- Pt(001)/LaOBr(001) stack: r2SCAN+rVV10 interfacial distance 2.53 Å